Computed values

When the model's 20 N atoms bonded to three Si in the amorphous Si4O5N2 in a stack of Si₄O₅N₂ on (001)-oriented Si is calculated with PBEsol on HSE06 geometries (remark: atoms' shifts narrowly missed their lab check; one small model of the interface), the average initial-state binding-energy shift ΔEB of the N 1s level from its mean in the interior of the amorphous Si₄O₅N₂ is 0.10 eV, the minimum N 1s binding energy shift without final-state screening, measured from the average line inside the amorphous Si₄O₅N₂ is -0.57 eV and the highest initial-state N 1s binding energy shift with respect to the average inside the a-Si₄O₅N₂ is 0.76 eV.
We ran rev-vdW-DF2 on Ni in place of one Si atom 3.2 Å below the Si-terminated Mo3Si(110) surface and found that its height of Ni relative to the top atomic plane of the clean surface is -3.23 angstrom, its off-center displacement of Ni is 0.01 angstrom, its nearest-neighbor Ni–Mo distance is 2.63 angstrom, its Ni Bader charge is -0.49 e and its largest atomic displacement in the host lattice is 0.06 angstrom.
When a free-standing (100) film of 8 cation layers cut from antipolar orthorhombic (Pbca) HfO2 (indexed on a 10.0 × 5.2 × 5.0 Å cell, bare) is calculated with one-shot HSE06 on r2SCAN+rVV10 orbitals and geometries (remark: not checked against measurements; the k-mesh can miss a band edge), the bulk-referenced electron affinity (average of the two surfaces) is 2.55 eV.
When the reaction Ni(cyclo[C(CHCH3)CHCHCHCH])(EtCp)* → Ni(EtCp)* + cyclo[C(CHCH3)CHCHCHCH]* on Si-terminated NiSi2(111) is calculated with r2SCAN+rVV10//rev-vdW-DF2 (remark: the same calculation in rev-vdW-DF2 missed its lab check), the transition-state energy relative to the adsorbed reactant is 0.04 eV.
When a freestanding 0.42-nm-thick (110)-oriented thin film of cubic Ir-Al compound IrAl in Pm3̄m (2-layer slab) is calculated with RPBE on rescaled r2SCAN geometries (remark: not checked against measurements), the excess energy with respect to bulk at 0 K is 0.799 eV per atom and the excess energy per unit nominal surface area at 0 K is 1.97 J m-2.
When the aqueous cleavage of the Si-Si bond of SiH2(OH)-SiH(SiH3)2 (a cluster model of silicon) by F⁻ (3 further explicit waters, etchant at 1 mol/L, associative path) is calculated with LC-ωPBE-D3(BJ)/SMD//B3LYP-D4 (remark: this method missed its lab check; in ωB97M-V/SMD it lies below a neighboring minimum, so is no barrier from that side), the ΔG(TS2, Si–Si cleavage) vs. separated reactants at 25 °C is 57.1 kJ/mol.
When the reaction Sn* + 4 F* + 2 Hhfac(g) → Sn vacancy + SnF2(hfac)2(g) + 2 HF(g) at a top Sn atom (originally bonded to 6 F) on SnF₄ surface with (001) orientation (1.65 nm² slab cell) is calculated with RPBE//r2SCAN+rVV10 (remark: r2SCAN+rVV10 missed its lab check on which materials etch), the ΔE_overall per atom removed is 1.54 eV.
We ran ωB97M-V//ωB97X-D3(BJ) on the gas-phase fragmentation [W(PF₃)₂]⁺ → [W(PF₃)]⁺ + PF₃ (remark: not checked against measurements; a ground state's spin is unsure) and found that its D(0 K) is 1.36 eV.
We ran HSE06 on Cl on C's site next to interstitial H in 4H-SiC in P63mc (4H polytype, charge +1, spin 1/2, on the quasi-cubic site of C, about C1 symmetry, nucleus: Cl with 4 Si at 2.21 to 2.51 Å, part of the defect, 2.51 Å from the atom with the most spin) (remark: the isotropic part lacks core polarization; in a test radical the isotropic part was over 25% off the all-electron value) and found that its isotropic part of the ³⁵Cl hyperfine interaction is 75.0 MHz and its axial part b of the chlorine-35 hyperfine interaction (where A∥ = a + 2b) is 2.03 MHz.
We ran transition-state theory on r2SCAN+rVV10 on the reaction Si-O + HF → Si-F + H-O of one molecule with one Si-O bond in amorphous-phase SiO₂ (scission of a representative 1.63 Å bond, with 4 O around the attacked silicon and 2 Si subtending 128° at the leaving oxygen) (remark: not checked against measurements; a learned potential made the glass; no tunnelling or back reaction) and found that its log10 of the frequency factor in s⁻¹ at 900 °C, zero-point term included is 11.7.
When V_O in amorphous In-Ga-Zn-O (In:Ga:Zn = 1:3:2 at. ratio) (model 4 (168 atoms/cell)) is calculated with HSE06 + transition-state theory with r2SCAN prefactors (remark: a learned potential made the glass; not checked against measurements; corrected for the glass's own relaxation), the defect diffusivity at 100 °C in charge state +2, as log10(D in cm²/s) is -21.4, the defect diffusivity at 200 °C in charge state +2, as log10(D in cm²/s) is -17.1, the defect diffusivity at 300 °C in charge state +2, as log10(D in cm²/s) is -14.3 and the defect diffusivity at 400 °C in charge state +2, as log10(D in cm²/s) is -12.3.
We ran PBEsol ΔSCF on r2SCAN+rVV10 geometries on a C atom (bonded to 3 H and C) of intact adsorbed EtSH on bare (0001) β-Si₃N₄ (0.67 nm⁻² coverage) (remark: not checked against measurements; the surface is metastable, as it has a lower form; at best metastable, as a reacted form is lower) and found that its C 1s ΔBE vs. C bonded to 3 H and C in EtSH gas is -0.02 eV.
When the reaction C2H2(g) → C2H2* (addition to dangling bonds; one C atom bonds to each site) at neighbouring atoms of two dimers in one row (bare Ge and bare Ge) on clean Ge(001)-2×1 (2.56 nm² cell) is calculated with transition-state theory on RPBE//r2SCAN+rVV10 (remark: r2SCAN+rVV10 missed its lab check on barriers), the common logarithm of the barrier-crossing frequency per free site, in s⁻¹, from the gas at 1 Torr and 300 °C is -5.2, the common logarithm of the barrier-crossing frequency per free site, in s⁻¹, from the gas at 1 Torr and 400 °C is -4.1 and the common logarithm of the barrier-crossing frequency per free site, in s⁻¹, from the gas at 1 Torr and 500 °C is -3.3.
We ran scalar-relativistic r2SCAN on a two-atom system of uncharged He and Pd in free space (lowest-energy state found, μ > 0 for Pd(δ+) polarity) and found that its electric dipole moment at an internuclear distance of 0.7 Å is 1.97 D, its electric dipole moment at an internuclear distance of 0.8 Å is 1.98 D, its electric dipole moment at an internuclear distance of 0.9 Å is 1.95 D, its electric dipole moment at an internuclear distance of 1 Å is 1.86 D, its electric dipole moment at an internuclear distance of 1.1 Å is 1.68 D and its electric dipole moment at an internuclear distance of 1.2 Å is 1.44 D.
When CHCCHCHC* → CHCCH* + CHC* on Cu(111) is calculated with harmonic transition-state theory on optB88-vdW//rev-vdW-DF2 (remark: the same calculation in rev-vdW-DF2 missed its lab check on barriers), the log10(k1/s⁻¹), forward step, T = 200 °C is -3.2, the log10(k1/s⁻¹), forward step, T = 300 °C is -0.2, the log10(k1/s⁻¹), forward step, T = 400 °C is 2.0 and the log₁₀(k_−1/s⁻¹), reverse step, per site with θ = 1 for each reacting adsorbate, T = 300 °C is 7.7.
We ran HSE06 on Re on Hf's site beside a vacancy of S in free-standing monolayer 1T-HfS2 (remark: a hybrid suits the metal reservoir poorly; a lower bound, as the guest's own compounds aren't counted; not checked against measurements) and found that its defect formation energy in the neutral charge state, Hf-rich limit, hcp Re reference is 4.94 eV and its defect formation energy in the neutral charge state, S-rich limit, hcp Re reference is 2.28 eV.
We ran r2SCAN+rVV10 on the reaction O-H* + SiHCl3 → O-SiCl3* + H2 on OH-terminated amorphous Al₂O₃ (7.2 OH nm⁻²) (in-plane cell area 1.11 nm²) (remark: one patch of a glass that a learned potential made; other bonds change too; the slab has a lower form) and found that its Bader charge on the reacting Si atom in the transition state is 3.06 e.
When the reaction Cu(hfac)2(g) + 2 [AlI3]2(g) + 4 H2(g) → CuAl2(s) + 2 Al(hfac)I2(g) + 8 HI(g) (hfac: hexafluoroacetylacetonate) is calculated with RPBE//rev-vdW-DF2 (remark: this method missed its lab check, putting depositions too far uphill), the electronic reaction energy ΔEr is 3.82 eV, the Gibbs free energy change at 200 °C for gaseous reactants and products each at 1 bar is 1.41 eV, the Gibbs free energy change at 300 °C for gaseous reactants and products each at 1 bar is 0.96 eV and the Gibbs free energy change at 400 °C for gaseous reactants and products each at 1 bar is 0.53 eV.
We ran ωB97M-V//PBE0-D3(BJ) on the gas-phase reaction SiMe3(NC4H8) + HF → SiMe3F + pyrrolidine (NC4H8: pyrrolidino) (remark: not checked against measurements) and found that its enthalpy of reaction at 298 K is -88.4 kJ/mol, its reaction Gibbs free energy at 298 K and 1 bar is -95 kJ/mol, its reaction Gibbs free energy at 500 K and 1 bar is -101 kJ/mol and its reaction Gibbs free energy at 700 K and 1 bar is -107 kJ/mol.
When a two-atom system of uncharged Y and Nb in free space (spin-polarized (unrestricted), lowest state found) is calculated with scalar-relativistic r2SCAN, the spin-squared expectation value ⟨S²⟩ at 1.4 Å is 1.01, the spin-squared expectation value ⟨S²⟩ at 1.5 Å is 1.01, the spin-squared expectation value ⟨S²⟩ at 1.6 Å is 1.01, the spin-squared expectation value ⟨S²⟩ at 1.8 Å is 1.01, the spin-squared expectation value ⟨S²⟩ at 2 Å is 2.05 and the spin-squared expectation value ⟨S²⟩ at 2.2 Å is 2.17.
We ran r2SCAN ΔSCF on r2SCAN+rVV10 geometries on a C atom (bonded to 3 H and C) of intact adsorbed BuNH2 on Si(100)-(2×1):Cl with Cl–Si–Si–Cl dimers (0.85 nm⁻² coverage) (remark: not checked against measurements) and found that its core-level C 1s binding-energy shift (relative to C bonded to 3 H and C in gaseous BuNH2) is -0.11 eV, its initial-state part of the C 1s shift (relative to C bonded to 3 H and C in gaseous BuNH2) is 1.01 eV and its final-state (screening) part of the C 1s shift (relative to C bonded to 3 H and C in gaseous BuNH2) is -1.12 eV.
We ran optB88-vdW//r2SCAN+rVV10 on the reaction [CH3O]* + Ru(PhEt)(Et-chd) → [CH3O]Ru(PhEt)* + Et-chd (Ru(PhEt)(Et-chd) = (1-ethyl-1,4-cyclohexadiene)(ethylbenzene)ruthenium) at a full inhibitor layer of trimethoxy(propyl)silane (bound by Si(nPr)(OMe)3 → SiC5H13O2* + CH3O*; 1.7 per nm²) on clean TiN(100) surface (in-plane cell area 1.78 nm²) (remark: not checked against measurements; a spectator ligand has slipped on or left its metal) and found that its reaction energy from the separated reactants to the adsorbed products is -0.33 eV.
When one adsorbed Ru atom on an Mg(0001) substrate is calculated with RPBE (remark: the same calculation in r2SCAN+rVV10 missed its lab check on metal adatoms; the adatom is metastable, as it's lower once it enters or rearranges the surface; functionals disagree on its spin), the adsorption energy relative to the free atom (negative = bound) is -3.094 eV.
We ran rev-vdW-DF2 on the IrSi(011) slab with one Hf atom substituted at the Ir site 3.5 Å below its Si-terminated surface (cell edges b₀ < a₀ < c₀) (remark: a whole plane shifted sideways, so it may depend on the slab's size) and found that its height of Hf relative to the top atomic plane of the clean surface is -3.25 angstrom, its off-center displacement of Hf is 0.29 angstrom, its nearest-neighbor Hf–Si distance is 2.64 angstrom, its nearest-neighbor Hf–Ir distance is 2.69 angstrom, its Hf Bader charge is 1.54 e and its largest atomic displacement in the host lattice is 0.47 angstrom.